Calculated properties

Within HSE06 hybrid DFT, a C–F defect pair (C_O–F_O) in baddeleyite (zirconium oxide) (charge 0, spin 1/2, on the O site with 4 Zr at a mean 2.21 Å and the O site with 3 Zr at a mean 2.09 Å, about C1 symmetry, nucleus: Zr with 5 O at 2.03 to 2.30 Å, 1 C at 2.20 Å and 1 F at 2.35 Å, 2.2 Å from the atom with the most spin) (remark: this charge is never the stable one; the isotropic part lacks core polarization) is found to have an axial ⁹¹Zr hyperfine coupling b (A∥ = a + 2b) of -5.97 MHz.
A Zr–H defect pair (Zr_Hf–H_i) in monoclinic hafnium dioxide (charge 0, spin 1/2, about C1 symmetry, nucleus: Zr with 7 O at 2.14 to 2.25 Å and 1 H at 2.34 Å, part of the defect and with the most spin) was studied in PBEsol on HSE06 geometries (remark: hardly checked against measurements for such a metal; this charge is never the stable one; the orbital term is left out, and may be large; the isotropic part lacks core polarization), where its axial ⁹¹Zr hyperfine coupling b (A∥ = a + 2b) equals -12.1 MHz.
Al on Zr's site next to Ga on Hf's site in HfZrO4 in Pc (polar orthorhombic phase, Hf and Zr in alternate (001) planes, charge -1, spin 1/2, about C1 symmetry, nucleus: Zr with 7 O at 2.01 to 2.42 Å, 2.42 Å from the atom with the most spin) was studied in HSE06 hybrid DFT (remark: this charge is never the stable one; the isotropic part lacks core polarization), where its axial ⁹¹Zr hyperfine coupling b (A∥ = a + 2b) equals 0.28 MHz.